Calculated properties

Task: estimate the HSE06 result for a defect pair of an O substitutional on N and an O substitutional on N (O_N–O_N) in h-boron nitride (space group #194) (at the measured lattice, charge +1, spin 1/2, about Cs symmetry, nucleus: B with 1 N at 1.46 Å and 2 O at 1.56 Å, with the most spin) (remark: in a test radical the isotropic part was over 25% off the all-electron value).
Answer: a_iso(¹¹B) 526 MHz and dipolar hyperfine coupling T of ¹¹B (A∥ = a_iso + 2T) 38.6 MHz